First-principles data

compound; space group; system; method; remark; result
amorphous oxide with a metal composition of In:Ga:Zn = 5:1:3; -; "In atom (neighbours O at 2.14, 2.15, 2.15, 2.15, 2.18 and 2.46 Å; nearest metal In at 3.23 Å; 3.75 Å from the defect) at interstitial H (charge 0; as H on metal; nearest metals Zn at 1.7 Å, In at 2.7 Å, In at 2.9 Å, Zn at 2.9 Å and In at 3.5 Å)"; HSE06 on r2SCAN geometries; "a learned potential made the glass; the structure isn't a minimum in HSE06; this method's Ga and In couplings were 30 to 70% too small in two measured radicals; the isotropic part lacks core polarization; this form is never the stable one in HSE06"; "isotropic ¹¹⁵In hyperfine coupling -18.8 MHz; principal ¹¹⁵In hyperfine value (smallest in size) -18.5 MHz; principal ¹¹⁵In hyperfine value (middle in size) -18.6 MHz; principal ¹¹⁵In hyperfine value (largest in size) -19.4 MHz"
gas-phase dissociative ionization e⁻ + NbMe → Nb + CH3⁺ + 2 e⁻; -; -; CCSD(T)//ωB97X-D3(BJ); not checked against measurements; thermochemical threshold energy at 0 K 12.34 eV
splitting of surface-bound CH3C(CH2)CH3 into surface-bound CH3C(CH2)CH2 and one hydrogen adatom on the (001) face of beta-Mo2N terminated by molybdenum and nitrogen; -; -; RPBE//rev-vdW-DF2; not checked against measurements; reaction energy (each species adsorbed separately) -0.27 eV
SiBr3Cl(ads) on TaSi2(10-12) with Si termination; -; -; optB88-vdW//rev-vdW-DF2; the same calculation in rev-vdW-DF2 missed its lab check; "adsorption energy (negative if bound) -0.63 eV; formation energy (against HCl(g), SiH4(g), HBr(g) and H2(g)) -3.75 eV"
the gas-phase dissociation SbHF → SbH + F; -; -; ωB97M-V//ωB97X-D3(BJ); not checked against measurements; bond dissociation energy at 0 K 4.21 eV
Si2N2O; Cmc21; interstitial H, charge 0, spin 1/2, about Cs symmetry, nucleus: O with 2 Si at 1.62 to 1.63 Å, 2.81 Å from the atom with the most spin; HSE06; this charge is never the stable one; "isotropic ¹⁷O hyperfine coupling a -0.38 MHz; axial ¹⁷O hyperfine coupling b (A∥ = a + 2b) -1.07 MHz; quadrupole coupling eQVzz/h of ¹⁷O -5.41 MHz; field-gradient asymmetry η 0.09; net spin on the atom (in its Voronoi cell) 0.005 electrons; net p spin on the atom (in its PAW sphere) 0.003 electrons"
dissociative (e,2e) ionization of gas-phase BH2(NH2) to NH2⁺ and neutral BH2; -; -; PBE0-D3(BJ)//ωB97X-D3(BJ); not checked against measurements; thermochemical threshold energy at 0 K 17.04 eV
reaction Ir(MeCp)(chd)* + O* → Ir(cyclo[C(CH2)CHCHCHCH])(chd)* + OH* on Ir(111) precovered with 5.0 O per nm²; -; 1.61 nm² cell, chd: 1,3-cyclohexadiene; RPBE//rev-vdW-DF2; -; activation barrier from the separately adsorbed reactants 1.46 eV
clean TiN(100); -; C atom (bonded to 3 H and C) of intact adsorbed MeCHO, coverage 0.86 per nm²; r2SCAN ΔSCF on r2SCAN+rVV10 geometries; not checked against measurements; initial-state part of the C 1s shift (relative to C bonded to 3 H and C in gaseous MeCHO, after adding the adsorbate-free surface's work function) -1.39 eV
a Ga dangling bond (backed by two As and one O) near the interface of Al2O3 on cation-terminated In0.5Ga0.5As(001); -; 0.5 Å into the In0.5Ga0.5As from interface 2, the lower cation-terminated (001) face of In0.5Ga0.5As against Al2O3, total charge 0, reaction: Ga-H + HF → Ga-F + H2; HISS; "one path at one site in one model; not checked against measurements"; "forward barrier 0.18 eV; reverse barrier 0.87 eV; reaction energy (final less initial state) -0.69 eV"
Mo(110) with half a monolayer of O adsorbed at three-fold hollows in a (2×1) pattern; -; "surface Mo atom (bonded to O, H and 10 Mo; 1.2 Å below the adsorbate-free surface's top heavy atom; one of 2 alike) beside adsorbed atomic H, coverage 0.89 per nm²"; r2SCAN ΔSCF on r2SCAN+rVV10 geometries; -; "core-level Mo 3d5/2 binding energy (from the Fermi level, calibrated to one measured line) 228.06 eV; core-level Mo 3d5/2 binding-energy shift (relative to the substrate's own line) 0.16 eV; initial-state part of the Mo 3d5/2 shift (relative to the substrate's own line) 0.28 eV; final-state (screening) part of the Mo 3d5/2 shift (relative to the substrate's own line) -0.12 eV"
cleavage of the HfCl2(NH2)–NH2 bond in gas-phase HfCl2(NH2)2; -; -; B2GP-PLYP-D3(BJ)//ωB97X-D3(BJ); not checked against measurements; bond dissociation energy at 0 K 4.63 eV